Calculated properties

Zn6MgO7 (R3m, no. 160), neutral interstitial H, 42-atom cell, from the pure elements | SOGGA (remark: doubtful: it includes the strain energy of another functional's geometry) | E_form: 1.11 eV
AgSnSiP3 (P1) | PET-OMAD-S (machine-learned potential) | Voigt–Reuss–Hill shear modulus: 31.89 GPa | modulus of elasticity (Hill average): 84.07 GPa | νH: 0.318 | polycrystalline P-wave velocity: 5.174 km/s | aggregate shear-wave velocity VS: 2.671 km/s | θD^el: 320.1 K
Ni5Mg, (010) film, about 11 Å thick, with Pd for the outermost Ni | hybrid DFT (HSE06) | net magnetization: 0.39 μ_B/atom
ilmenite-type SnCaO3, (10-11) face, 9.1 Å film | TM | calculated smallest valence-to-conduction band gap at the same k-point: 2.198 eV
Mg2BaSb2 (C2/c, no. 15), neutral antisite Mg on the Sb sublattice, 40-atom cell | DFT (r2SCAN) | cell spin magnetic moment: 1 Bohr magnetons | maximum local spin moment: 0.117 Bohr magnetons
GaRhSr2 (R3m, no. 160) | DFT (PBEsol) | density of states within about 0.4 eV of the Fermi energy: 0.771 states/eV per atom
Zn2AgLiPd2Ba2 (Pm, no. 6) | DFT-LDA (remark: doubtful: it includes the strain energy of another functional's geometry) | mixing enthalpy with respect to R3m BaPdAgZn and R3m BaPdLiZn: -6.996 meV atom⁻¹
CuAgYMg (F-43m, no. 216), neutral missing Mg atom, 32-atom cell, from the pure elements | DFT-LDA (remark: doubtful: it includes the strain energy of another functional's geometry) | E_form: 2.40 eV